Computed values

## LiSrBiTe (I4/mmm), wavelength: 633, thickness: 10
PBE, from the optical spectrum results
plasma frequency of the conduction electrons: 3.96 eV